Formula  Symmetry  System  experiment  Theory  Remark  Result
tetragonal AgZn2GaTe4  I-42m  -  -  SG4  -  Debye temperature (elastic) 200.4 K
tetragonal Rb5KO2Te  P4/mmm  -  -  SevenNet-l3i5 (machine-learned potential)  without LO-TO splitting  highest-frequency Γ mode without LO–TO splitting 240 1/cm
tetragonal LaRu2Al2  I4/mmm  -  -  hybrid DFT (HSE06)  doubtful: the cell is unstable against strain in DFT  compression modulus 102 GPa
CsCl-type FeV  -  (001) biaxial strain, ε = -1%  unstrained FeV (CsCl type, ordered, Pm-3m): ordered moment 1.14 μB (for Fe, approximate, derived from sublattice moments of 80% ordered sample)  r2SCAN+SOC  doubtful  DOS within ~0.2 eV of E_F 0.888 states/eV per atom; maximum local spin moment 2.378 Bohr magnetons; maximum magnitude of the site-projected orbital moment 0.039 Bohr magnetons